{"compound": "MnRuO4", "space_group": "I4_1md", "method": "r2SCAN+U", "remark": "the magnetic order is undecided", "maximum local moment m_max [Bohr magnetons]": 2.69, "magnetization [T]": 0.00}
{"compound": "Mg5As2Te2", "space_group": "P-3m1", "method": "r2SCAN+rVV10", "formation energy [eV atom⁻¹]": -0.81}